Ca1 H6 Ir1 Rb1 (space group R3m) | r2SCAN | E$_{f}$: -0.6 eV atom⁻¹